Calculated properties

Hf3RhS6(11-20) slab (space group No. 148), 12.1 Å film by r2SCAN+SOC -> work function 5.04 eV
F6Fr3Ir (space group No. 225) by r2SCAN-L -> theoretical widest gap near the Fermi level 2.563 eV, theoretical gap between filled and empty levels 2.563 eV
In7NiSe8 (space group No. 8), middle pair by r2SCAN+rVV10 (remark: doubtful: the cells may differ in a second way, such as a distortion that only some of them made, so their differences needn't come from the stated change) -> interaction energy of the pair (negative for attraction) -0.645 eV
NbPd4Pt (space group No. 65) by PET-OMat-S (machine-learned potential) -> volume 15.7 Å³ per atom
Ge5SiSn4 (space group No. 8), neutral Si_Sn (site 2 of 4), 30-atom cell, from the pure elements by optPBE-vdW (remark: doubtful: it includes the strain energy of another functional's geometry) -> formation energy -0.10 eV
Cu3S4V (space group No. 121), neutral v_V, 32-atom cell by DFT-PBEsol -> theoretical gap between filled and empty levels 0.000 eV
AsGeSe, 2D slab by HISS -> electron affinity 3.85 eV
Cu2Rb2Te4Ti (space group No. 21), Mn_Cu (site 2 of 2), 1 in 8 by DFT-PBEsol (remark: doubtful) -> theoretical widest gap near the Fermi level 0.320 eV